HSE06 predicts that a defect pair of a silicon dopant on an aluminum site and a silicon dopant on an aluminum site (Si_Al–Si_Al) in sapphire (Al₂O₃) (charge -1, spin 1/2, about C3 symmetry, nucleus: Al with 6 O at 1.84 to 2.01 Å, 4.37 Å from the atom with the most spin, mean of 3 alike) (remark: this charge is never the stable one; the isotropic part lacks core polarization) has a ²⁷Al Fermi contact coupling A_iso of 8.07 MHz and a ²⁷Al dipolar hyperfine coupling b (A_∥ = a_iso + 2b) of 0.66 MHz.